{"formula": "orthorhombic V2TiMoS8", "sg": "Pmm2", "case": "Cd incorporated on the vanadium sublattice (site 2 of 2), 1 in every 4 substituted", "xc": "LDA", "remark": "doubtful: it includes the strain energy of another functional's geometry", "energy of substitution [eV]": 5.41}
{"formula": "monoclinic SrZnF5", "sg": "C2/c", "case": "Na incorporated on the Sr sublattice, 1 in every 4 substituted", "xc": "PET-OMat-S (machine-learned potential)", "energy of substitution [eV]": 6.65}
{"formula": "triclinic Pd2F5", "sg": "P-1", "case": "S incorporated on the F sublattice (site 2 of 3), 1 in every 20 substituted", "xc": "SevenNet-l3i5 (machine-learned potential)", "energy of substitution [eV]": 1.84}
{"formula": "Pb5CdSe3Te3", "sg": "P3m1", "case": "S substituting for Te (site 3 of 3), 1 in 12", "xc": "LDA", "remark": "doubtful: it includes the strain energy of another functional's geometry", "energy of substitution [eV]": -0.34}
{"formula": "orthorhombic CdHg3Te4", "sg": "Pmn21", "case": "Sb incorporated on the Te sublattice (site 2 of 3), 1 in every 16 substituted", "xc": "PET-OMAD-S (machine-learned potential)", "energy of substitution [eV]": 0.84}
{"formula": "cubic Ag4TeO4S", "sg": "P213", "case": "Mn incorporated on the Ag sublattice (6-fold site), 1 in every 16 substituted", "xc": "r2SCAN", "energy of substitution [eV]": -0.75}
{"formula": "trigonal TiPdGe", "sg": "P31m", "case": "Ru incorporated on the Pd sublattice, 1 in every 9 substituted", "xc": "PBEsol", "energy of substitution [eV]": 0.37}
{"formula": "Mg3CdS4", "sg": "P-43m", "case": "Cl substituting for S, 1 in 16", "xc": "r2SCAN", "energy of substitution [eV]": 1.52}
{"formula": "hexagonal Ta3V7Ge6", "sg": "P-62m", "case": "C incorporated on the Ge sublattice (next to 2 Ge, 2 Ta and 7 V), 1 in every 12 substituted", "xc": "PET-OMat-S (machine-learned potential)", "energy of substitution [eV]": 1.55}
{"formula": "full-Heusler LiIrGa2", "case": "Sn incorporated on the Ga sublattice, 1 in every 16 substituted", "xc": "vdW-DF-C09", "remark": "doubtful: it includes the strain energy of another functional's geometry", "energy of substitution [eV]": 0.66}
{"formula": "tetragonal Pt2AgSe4", "sg": "I41/amd", "case": "Pd incorporated on the Pt sublattice, 1 in every 8 substituted", "xc": "PBEsol", "energy of substitution [eV]": 0.05}
{"formula": "rhombohedral Ba4As", "sg": "R-3m", "case": "La incorporated on the Ba sublattice (12-fold site), 1 in every 28 substituted", "xc": "r2SCAN", "energy of substitution [eV]": 1.18}
{"formula": "monoclinic In5Ga2P4As3", "sg": "Cm", "case": "O incorporated on the P sublattice (site 3 of 4), 1 in every 12 substituted", "xc": "r2SCAN+rVV10", "energy of substitution [eV]": -0.88}
{"formula": "orthorhombic Zn2Cl3Br", "sg": "Pmm2", "case": "Al incorporated on the Zn sublattice (next to 2 Br and 2 Cl), 1 in every 8 substituted", "xc": "vdW-DF-cx", "energy of substitution [eV]": 1.32}
{"formula": "cubic CaLaPdCu", "sg": "F-43m", "case": "Ba incorporated on the La sublattice, 1 in every 8 substituted", "xc": "MACE-MPA-0 (machine-learned potential)", "energy of substitution [eV]": 0.66}
{"formula": "orthorhombic SrCaHgP2", "sg": "Cmc21", "case": "Na incorporated on the Sr sublattice, 1 in every 6 substituted", "xc": "r2SCAN", "energy of substitution [eV]": 2.37}
{"formula": "tetragonal YSc2Al", "sg": "P4mm", "case": "Pb incorporated on the Al sublattice, 1 in every 8 substituted", "xc": "PBEsol", "energy of substitution [eV]": -0.03}
{"formula": "Mg2Sc6CO", "sg": "Fm-3m", "case": "Zn substituting for Mg, 1 in 6", "xc": "r2SCAN+SOC", "energy of substitution [eV]": -0.74}
{"formula": "tetragonal Ca8Sb5Te", "sg": "I-4", "case": "As incorporated on the Sb sublattice (site 1 of 2), 1 in every 10 substituted", "xc": "PET-OMat-S (machine-learned potential)", "energy of substitution [eV]": -0.19}
{"formula": "trigonal MgY2Rh3", "sg": "P-3m1", "case": "Pd incorporated on the Rh sublattice (next to 4 Mg and 4 Y), 1 in every 18 substituted", "xc": "r2SCAN", "energy of substitution [eV]": -0.23}
{"formula": "ThCr2Si2-type GdIr2Si2", "case": "Zn incorporated on the Si sublattice, 1 in every 10 substituted", "xc": "PBEsol", "remark": "not the ground state", "energy of substitution [eV]": 1.49}
{"formula": "PdHgRh2O6", "sg": "Cmmm", "case": "Cl substituting for O (2-fold site), 1 in 18", "xc": "LDA", "remark": "doubtful: it includes the strain energy of another functional's geometry", "energy of substitution [eV]": 1.86}
{"formula": "monoclinic Sr3Ga2As4", "sg": "C2/c", "case": "La incorporated on the Sr sublattice (6-fold site), 1 in every 12 substituted", "xc": "r2SCAN+D3(BJ)", "energy of substitution [eV]": 0.40}
{"formula": "SnGe6S3Te4", "sg": "Cm", "case": "I substituting for S (next to 3 Ge), 1 in 6", "xc": "PBEsol", "energy of substitution [eV]": 0.63}
{"formula": "LaPd2Ge", "sg": "Pnma", "case": "Cd substituting for Pd, 1 in 16", "xc": "r2SCAN", "energy of substitution [eV]": 1.37}
{"formula": "cubic Cu3AsS4", "sg": "P-43m", "case": "N incorporated on the S sublattice, 1 in every 16 substituted", "xc": "LDA", "remark": "doubtful: it includes the strain energy of another functional's geometry", "energy of substitution [eV]": 1.41}
{"formula": "tetragonal TaNb2Ge2", "sg": "P4/mbm", "case": "In incorporated on the Ge sublattice, 1 in every 12 substituted", "xc": "PBEsol", "energy of substitution [eV]": 1.72}
{"formula": "cubic BaY2O4", "sg": "Fd-3m", "case": "Cs incorporated on the Ba sublattice, 1 in every 8 substituted", "xc": "LDA", "energy of substitution [eV]": 4.99}
{"formula": "Sc3Co2In4", "sg": "P-6", "case": "Rh substituting for Co (6-fold site), 1 in 6", "xc": "rVV10", "energy of substitution [eV]": -1.03}
{"formula": "tetragonal LaTaGe", "sg": "P4/nmm", "case": "Ga incorporated on the Ge sublattice, 1 in every 8 substituted", "xc": "PET-MAD-S 1.6 (machine-learned potential)", "energy of substitution [eV]": 0.66}
{"formula": "fluorite-type PtSn2", "sg": "Fm-3m", "case": "Al incorporated on the Pt sublattice, 1 in every 8 substituted", "xc": "PBEsol", "remark": "doubtful", "energy of substitution [eV]": 1.96}
{"formula": "GaSF", "case": "Ge incorporated on the Ga sublattice in a sheet, 1 in every 12 substituted", "xc": "r2SCAN", "energy of substitution [eV]": 2.15}